| compound | symmetry | case | theory | remark | result |
|---|---|---|---|---|---|
| near-interfacial V_O defect with one S atom added, a-Al2O3 on a-InGaZn4O7 | - | d_int = 0.1 Å (in a-Al2O3, from interface #1) | HSE06 hybrid DFT | one site in one model; this method missed its lab check | isotropic HFCC (33S) of the atom with the largest spin population, charge state +1 30.7 MHz |
| chlorine substituting for oxygen in amorphous indium gallium oxide with In:Ga = 1:1 | - | site: O, original bonds: O–Ga 1.84 Å, O–Ga 1.84 Å, O–In 2.18 Å | HISS | a learned potential made the glass; not checked against measurements; one site in one model; the ion has left its site, so it's more like an interstitial near a neutral vacancy | (+/-) defect level below the bottom of the conduction band -0.34 eV |
| 3C-carborundum | F-43m | substitutional Ba on the Si site (BaSi) | HSE06 hybrid DFT | - | zero-phonon line energy E_ZPL for capture of an electron by the defect with charge +2 1.44 eV; dFC (electron capture, initial charge state +2) 0.44 eV; mean phonon energy ħω for electron capture at q = +2 68 meV; lower bound on the electron–phonon coupling strength (Huang–Rhys S) for electron capture at defect charge +2 6.5; classical barrier for electron capture by multiphonon emission at a center of charge +2 0.57 eV; emission peak energy for radiative electron capture in charge state +2 1.00 eV |
| a-InGaZnO4 (low density, 5.53 g/cc) | - | O atom (bonded to 1 In, 2 Ga and 1 Zn at 1.90 to 2.19 Å), pristine structure from quench run 2 | HSE06 on r²SCAN geometries | such values missed their lab check; a learned potential made the glass | ¹⁷O quadrupole coupling C_Q (eQV_zz/h) 3.46 MHz |